scalar-relativistic r²SCAN predicts that a free pair of neutral rhodium and barium atoms (for the lowest-energy unrestricted determinant found) has an expectation value of S² (0.35 Å apart) of 0.75, an expectation value of S² (0.4 Å apart) of 0.75, an expectation value of S² (0.45 Å apart) of 0.75, an expectation value of S² (0.5 Å apart) of 0.75, an expectation value of S² (0.6 Å apart) of 3.76 and an expectation value of S² (0.7 Å apart) of 3.76. r²SCAN+rVV10 predicts that Si0.5Ge0.5(100)-2×1 with one H per dimer atom, post-adsorption of 4.9 HCl/nm² (1.23 nm² slab cell) (remark: a rebuilt layer, which a real surface needn't reach; one random arrangement of the alloy) has a number of broken back bonds in the cell of 9. HSE06-D3//r²SCAN+rVV10 gives MeCHO adsorbed on Si(100)-(2×1), with one Cl on each dimer atom (coverage 0.85 per nm², reacted: its O on 1 Si, 1 of its C on 1 Si, inserted into a surface bond, and in the surface 1 Si-Si bond opened) (remark: not checked against measurements; other products may be lower) a reactive adsorption energy from the gas (negative if exothermic) of -1.04 eV. rev-vdW-DF2 gives the dissociation step *Rh(CH3)(CO)2 → *Rh(CO)2 + *CH3 on the (211) facet of Rh (remark: this method missed its lab check) an activation barrier from the adsorbed reactant of 0.04 eV. r²SCAN predicts that a Ti atom (bonded to 5 N at 2.03 to 2.19 Å and 1 O at 2.18 Å; in the electrode's outer plane) in a stack of amorphous Al2O3 between TiN(001) electrodes (remark: one small model of the interface; the stack has a lower, rebuilt form) has a Bader charge of Ti (ground state) of 1.92 e. DFT-LDA predicts that AlN (wurtzite, overall cation-site occupancy: Mg 12.5%, Hf 12.5%, adjacent basal planes filled with dopants in turn) (fully relaxed Al36Mg6Hf6N48 supercell) has a longitudinal sound speed along c at open circuit of 8.59 km/s. r²SCAN gives the polar Pca2₁ phase of Hf0.5Zr0.5O2 with 12.5 cat.% Er and compensating vacancies on 3.12% of O sites (fully relaxed Hf14Zr14Er4O62 supercell, one special quasi-random structure) (remark: not checked against measurements) a mean optical permittivity of 4.72. harmonic transition-state theory on rev-vdW-DF2 gives the dissociation step *BH2N(CH3)2 → *N(CH3)2 + *BH2 on the (110) facet of W (remark: this method missed its lab check on barriers; the barrier may be too low, as DFT didn't follow the whole path) a log10 of the forward rate constant in s⁻¹ (200 °C) of 2.6, a log10 of the forward rate constant in s⁻¹ (300 °C) of 4.6, a log10 of the forward rate constant in s⁻¹ (400 °C) of 6.1, a log10 of the backward rate constant in s⁻¹ (300 °C, per site at unit coverages) of 5.7 and a log10 of the reaction probability per collision from the gas (300 °C) of 0.0. r²SCAN gives F at an interstitial site in platinum dialuminide (space group Fm-3m) (in 1 bar HF + 1 bar H2, provided no compound precipitates) (remark: not checked against measurements; a lower, broken-up form of the interstitial isn't counted) a log10 of the solubility in F atoms per host atom (100 °C) of -16.5, a log10 of the solubility in F atoms per host atom (400 °C) of -10.7 and a log10 of the solubility in F atoms per host atom (800 °C) of -8.0. harmonic transition-state theory on RPBE//rev-vdW-DF2 gives the reaction CH* → C* + H* on Ni/Si-terminated NiSi(010) (axes b < a < c) a log10 of the forward rate constant in s⁻¹ (200 °C) of 2.7, a log10 of the forward rate constant in s⁻¹ (300 °C) of 4.5, a log10 of the forward rate constant in s⁻¹ (400 °C) of 5.8 and a log10 of the backward rate constant in s⁻¹ (300 °C, per site at unit coverages) of 8.8. transition-state theory on optB88-vdW//r²SCAN+rVV10 gives bis(ethylbenzene)molybdenum adsorbed on a full inhibitor layer of acetylacetone (enol) (bound by Hacac + NH2* → C5H7O2* + NH3; 3.4 per nm²), less one molecule per cell, on amorphous Si3N4 surface with 4.3 NH2 nm⁻² and 4.3 NH nm⁻² (in-plane cell area 1.16 nm²) (remark: not checked against measurements; crowded by its periodic images; one patch of a glass that a learned potential made; the slab has a lower form; with estimated vibrations) a Arrhenius activation energy of molecular desorption (250 °C) of 1.16 eV, a log10 of the rate constant of molecular desorption in s⁻¹ (150 °C) of 4.5, a log10 of the rate constant of molecular desorption in s⁻¹ (250 °C) of 7.2 and a log10 of the rate constant of molecular desorption in s⁻¹ (350 °C) of 9.0. GGA-PBEsol gives Pd7Se2 (space group P21/c) (r2SCAN cell and atomic positions, with c > a > b) a product ρλ of resistivity and mean free path (constant mean free path, from the conductivity's mean over directions) of 25.3 ×10⁻¹⁶ Ω m².